Computed values

## bare monoclinic HfO2(001), surface Hf atom (bonded to 5 O, and to Cl of the adsorbate; 0.9 Å below the adsorbate-free surface's top heavy atom; one of 2 alike) beside reacted TiCl4 (split into Cl3Ti (on Hf and O) and Cl (on Hf)), coverage 0.95 per nm²
r²SCAN ΔSCF on r²SCAN+rVV10 geometries results
remark: its lab check passed, but had no case like this; the surface is metastable, as it has a lower form; its calibration, in a metal, may not carry over; other products may be lower; less sure for a transition metal in a compound
core-level Hf 4f7/2 binding energy (from the vacuum level of the adsorbate-free surface, calibrated to one measured line): 21.96 eV

## SiO$_{2}$ (amorphous, dried, strained and exposed Si, free OH: 1.4/nm²), Hf atom (in C11H13Hf; bonded to 11 C, and to O of the surface) of reacted HfCp2Me2 (split into C11H13Hf (on O) and CH3 (on Si)), 0.69 nm⁻² coverage
HSE06 ΔSCF on r²SCAN+rVV10 geometries results
remark: its lab check passed, but had no case like this; one small patch, and a learned potential made the glass; the surface is metastable, as it has a lower form; its calibration, in a metal, may not carry over; other products may be lower; less sure for a transition metal in a compound
core-level Hf 4f7/2 binding energy (from the vacuum level of the adsorbate-free surface, calibrated to one measured line): 21.24 eV